crystal  case  functional  remark  log10 of the site-normalised net rate (s⁻¹) at 150 °C, parallel reactions not considered  log10 of the site-normalised net rate (s⁻¹) at 250 °C, parallel reactions not considered  log10 of the site-normalised net rate (s⁻¹) at 350 °C, parallel reactions not considered
OH-terminated amorphous HfO2 (6.7 OH nm⁻²)  reaction O-H* + Hf(NO3)4 → O-Hf(NO3)3* + HNO3 at a full inhibitor layer of (dimethylamino)trimethylsilane (bound by SiMe3(NMe2) + H* → SiC3H9* + C2H7N; 2.5 per nm²), in-plane cell area 1.19 nm², pressure of the gas 10 Pa  transition-state theory on optB88-vdW//r2SCAN+rVV10  not checked against measurements; from a constrained structure, not a true saddle; one patch of a glass that a learned potential made; with estimated vibrations  -7.0  -6.4  -6.0